{"compound": "tetragonal WSBr4", "space_group": "I4", "method": "r²SCAN+rVV10", "potential well depth ΔE of the polar state [meV per atom]": 120.3, "polarization switching barrier [meV per atom]": 120.3}
{"compound": "DyCuW2O8", "space_group": "P-1", "method": "r2SCAN meta-GGA", "potential well depth ΔE of the polar state [meV per atom]": 0.0, "polarization switching barrier [meV per atom]": 0.0}
{"compound": "rhombohedral PbGe3Se4", "space_group": "R3m", "method": "vdW-DF3-opt2", "potential well depth ΔE of the polar state [meV per atom]": -1.8}
{"compound": "trigonal PbGe5Te6", "space_group": "P3m1", "method": "r²SCAN+rVV10, an upper bound", "potential well depth ΔE of the polar state [meV per atom]": 15.0, "polarization switching barrier [meV per atom]": 15.0}